1. GaAlN2 [P3m1]: r2SCANh average volume per atom 10.8 Å3/atom